Computed values

compound & space group & case & functional & remark & result \\
\hline
(101) surface of α-cristobalite SiO$_{2}$ with 4.9 Q³ silanols/nm² & - & band of the umbrella of CH3 bonded to C (3 modes per cell) at the reacting site after the step O-HfCl3* + tBuOH → O-HfCl2(OtBu)* + HCl (earlier: HfCl4 binds at O-H and loses Cl as HCl), 1.6 nm² cell & GGA-PBEsol & not checked against measurements; the product may have lower forms; rough, from few k-points & total in-plane IR intensity per cell (both components added) 56 km/mol \\
non-crystalline SiC hydrogenated to 42 at.% H (cell formula Si$_{40}$C$_{44}$H$_{60}$) & - & reaction Si-CH3 + H2S → Si-SH + CH4 of one molecule with one Si-CH3 bond, at one 1.89 Å bond picked for a low product, with the attacked Si bonded to 4 C, and the leaving C to 3 H and 1 Si at angles of 104°, 109° and 122° to the bond, with the molecule beside it, before it reacts & r²SCAN+rVV10 & the glass is a bond-switching model & Bader atomic charge Q of the attacked silicon centre 2.78 e; q$_{Bader}$(leaving C) -0.72 e; partial charge (Bader) on the molecule's S 0.04 e; Bader charge of the transferred hydrogen -0.02 e \\
gaseous Zn(hmds)2 & - & from the crystal with space group P21/c, 4 formula units per primitive cell & rev-vdW-DF2 & - & lowest vibrational frequency in the harmonic approximation 8 cm⁻¹ \\
Al$_{7}$BN$_{8}$ & No. 8 & substitutional rhenium on the boron site, an ordered alloy & DD-RSH-CAM & spin-orbit coupling matters here, and is left out; less sure for a partly filled d or f shell & (1+/0) thermodynamic transition level above the valence band edge 3.41 eV; (1+/0) thermodynamic transition level below the conduction band edge 2.49 eV; (0/1−) thermodynamic transition level above the valence band edge 4.41 eV; (0/1−) thermodynamic transition level below the conduction band edge 1.48 eV; (1−/2−) thermodynamic transition level above the valence band edge 5.17 eV; (1−/2−) thermodynamic transition level below the conduction band edge 0.73 eV \\
gas-phase dissociation BCl2(SMe)⁺ → BCl2 + SMe⁺ (rearranged) & - & - & ωB97M-V//ωB97X-D3(BJ) & not checked against measurements & dissociation energy D_0 2.79 eV \\
surface reaction SiClCH2CHCH2(a) → SiCH2CHCH2(a) + Cl(a) over CoSi2(110) & - & - & non-spin-polarized r²SCAN+rVV10//rev-vdW-DF2 in VASP & the same calculation in rev-vdW-DF2 missed its lab check; these minima needn't be the lowest & E$_{a}$,fwd (from the adjacent pre-TS minimum) 0.349 eV; reverse E$_{a}$ from the product-side minimum next to the TS 0.626 eV \\
ferroelectric orthorhombic HfO$_{2}$ & - & complex of substitutional titanium on the hafnium site and substitutional carbon on the oxygen site, charge +1, spin 1/2, on the O site with 3 Hf at a mean 2.10 Å, about C1 symmetry, nucleus: Ti with 6 O at 1.92 to 2.20 Å and 1 C at 1.94 Å, part of the defect, 1.94 Å from the atom with the most spin & DD-PBE0 on HSE06 geometries & this charge is never the stable one; the electron may be partly the host's own & local spin population from Voronoi analysis 0.124 electrons \\
Ge_3≡Ge• + NH$_{2}$ near the GeO$_{2}$/Ge(001) interface & - & 0.8 Å into the Ge from interface 1 & HISS & one site in one model; shallow levels aren't counted; a lower structure may be missing & Fermi-level-independent charge state within the band gap of Ge 0.00 e \\
Ge(111) with one H bonded to every outermost Ge atom & - & etch step (*Ge)SiCl3 + Cl(g) → *Ge• + SiCl4(g) (Cl• breaking the last Si-Ge back bond, from the Si side), 1.25 nm² cell & rev-vdW-DF2//r²SCAN+rVV10 & not checked against measurements; the gas has taken charge in one state, which semilocal DFT tends to put too low; without the halogen atom's spin-orbit coupling & initial-state adsorption energy E$_{ads}$ (negative values indicate binding) -0.59 eV \\
the gas-phase reaction Ru(C6H6) + Si(OH)4 → RuH(OSi(OH)3)(C6H6) & - & second reactant: a molecular model of a silanol, in a model with no Si-H; surface modeled: silica & PW6B95-D3(BJ)//ωB97X-D3(BJ) (ωB97X-V for some structures) & not checked against measurements; the new group bends back onto the metal, which a surface may not allow & 298 K reaction enthalpy -179.0 kJ/mol \\
gas-phase reaction TaCl4(NMe2) → TaHCl4 + MeN=CH2 & - & - & transition-state theory on CCSD(T)//PBE0-D3(BJ) & not checked against measurements; the saddle lies below the separated products & decadic logarithm of k∞ in s⁻¹ at a temperature of 400 °C -1.1 \\
2H-WS2 & P63/mmc & Cl on S's site next to Mo on W's site, 2H polytype, at the measured lattice, charge +1, atom: Cl with 1 Mo at 2.46 Å, 2 W at 2.46 Å and 7 S at 3.16 to 3.18 Å, part of the defect & r²SCAN ΔSCF & such values missed their lab check, which had only other elements & Cl 2p core-level shift with respect to Cl_S in the +1 charge state -0.11 eV; Cl 2p initial-state CLS vs. Cl_S (q = +1) -0.10 eV; core-hole screening contribution to the Cl 2p binding-energy shift with respect to substitutional Cl_S with charge +1 -0.01 eV \\
GaN & - & substitutional boron on the gallium site & DD-RSH-CAM & - & emission FWHM at room temperature for electron capture in charge state +1 0.67 eV \\
Ge$_{4}$Se$_{3}$S & No. 2 & substitutional tellurium on the selenium site, an ordered alloy, on the 2i site with 3 Ge neighbours at a mean 2.56 Å, with the pure elements as reservoirs & r²SCAN+rVV10 with HSE06 band edges & not checked against measurements & defect formation enthalpy with the Fermi energy at midgap 0.56 eV; equilibrium charge state for a mid-gap Fermi level 0.00 e \\
a free-standing (101) film of 5 cation layers cut from tetragonal (P42/nmc) Hf0.5Zr0.5O2 & - & indexed on a 3.6 × 3.6 × 5.2 Å cell, Hf and Zr in alternate planes, with 3 H2O taken up on each face per 45 Å² cell & r²SCAN+rVV10 & this method missed its lab check; it may have no barrier to the lower form; only metastable & surface energy (mean of both faces, relative to the crystal and free H2O at 0 K) 0.04 J/m2 \\
Mo(110), with half a layer of O in threefold hollows (2×1) & - & C atom (in C13H17HfO; bonded to H, 2 C and Hf; one of 8 alike) of reacted Hf(MeCp)2Me(OMe) (split into C13H17HfO (on Mo and O) and CH3 (on Mo)), coverage 0.55 per nm² & PBEsol ΔSCF on r²SCAN+rVV10 geometries & its lab check passed, but had no case like this; other products may be lower & BE(C 1s) relative to the Fermi edge with single-line experimental calibration 284.57 eV \\
Ni & - & tin-vacancy complex, in the lowest form on its migration path & GGA-PBEsol & the same calculation in RPBE missed its lab check & lowest eigenvalue of the elastic dipole tensor (positive for lattice expansion) 3.4 eV; middle principal value of the elastic dipole tensor P$_{ij}$ (positive = expands the crystal) 7.0 eV; P$_{1}$ (elastic dipole principal values ordered P$_{1}$ ≥ P$_{2}$ ≥ P$_{3}$, positive for dilatation of the crystal) 8.1 eV \\
SiH3(NMe2) adsorbed on bare Si(111), with adatoms and rest atoms (2×2) & - & coverage 0.65 per nm², reacted: split into SiH3 (on Si) and C2H6N (on Si), 1 Si-N bond opened & rev-vdW-DF2//r²SCAN+rVV10 & the same calculation in r2SCAN+rVV10 missed its lab check; other products may be lower & energy of reactive adsorption from the gas phase, negative for exothermic adsorption -1.97 eV \\
bare α-Al2O3(0001) & - & etch step SF6(g) → 3 F (each on 1 Al) + SF3 (near the surface, with no covalent bond to it), where the SF3 is held as a cation (SF6 breaking its S-F bond), 1.37 nm² cell & r²SCAN+rVV10 & the saddle may be that of another motion & q$_{TS}$(O) of the reacting atom (Bader) -1.69 e; q$_{TS}$(Al) of the reacting atom (Bader) 2.60 e; q$_{TS}$(S) of the reacting atom (Bader) 3.32 e; q$_{TS}$(F) of the reacting atom (Bader) -0.83 e \\
bulk solid phase of InF$_{3}$ & R-3c & etch reaction InF3(s) + 2 Htfac(g) → InF(tfac)2(g) + 2 HF(g) (tfac = trifluoroacetylacetonate) & rev-vdW-DF2//r²SCAN+rVV10 & only r2SCAN+rVV10 has a lab check's verdict & overall reaction energy per removed atom 1.93 eV \\
bare anatase TiO2(101) & - & surface Ti atom (bonded to 5 O, and to F of the adsorbate; 0.8 Å below the adsorbate-free surface's top heavy atom; one of 2 alike) beside intact adsorbed hexafluorobutadiene, coverage 0.86 per nm² & HSE06 ΔSCF on r²SCAN+rVV10 geometries & its lab check passed, but had no case like this; its calibration, in a metal, may not carry over; at best metastable, as a reacted form is lower; less sure, as electrons probably drifted into a level that the hole pulls down; less sure for a transition metal in a compound & binding energy E$_{b}$ of the titanium 2p3/2 level with respect to the vacuum level of the surface without adsorbates (calibrated to one measured line) 463.58 eV \\
Al$_{3}$Ru$_{2}$ & No. 139 & free-standing [100] NW (diameter 0.92 nm), 15 atoms per repeat, as Al9Ru6, 300 K, current along the wire, by projection on atomic spheres & r²SCAN & another spin state competes & proportion of the total ballistic conductance G$_{bal}$ on atoms with reduced coordination 90.0 % \\
an intermediate of the gas-phase ligand exchange InCl3 + BBr3 → InBrCl2 + BBr2Cl & - & singlet, with both the old and the new bonds & PBE0-D3(BJ)//ωB97X-D3(BJ) & not checked against measurements & ΔH_298 with respect to the isolated reactants -41.1 kJ/mol \\
CoH(PF$_{3}$)$_{4}$* → Co(PF$_{3}$)$_{4}$* + H* on I-precovered Co/Si-terminated CoSi(100) (3.8 I/nm²) & - & 1.56 nm² cell & r²SCAN+rVV10//rev-vdW-DF2 & the same calculation in rev-vdW-DF2 missed its lab check on clean surfaces' barriers; the search may have missed a lower arrangement of the layer; the slab's lower magnetic state isn't used; the clean surface's value is doubtful & ΔE$_{a}$,app (covered − clean), with gas-phase reference states 0.43 eV \\